DFT results

[rev-vdW-DF2] ordered Si₃.₅Ge₁.₅C₂ (R3m, rhombohedral), at 1 GPa: relative volume change = -1.387 %
[GGA-PBE] BrH₅Rb₂Sn₂ (P4/mmm, tetragonal), at 3 GPa: relative volume change = -12.26 %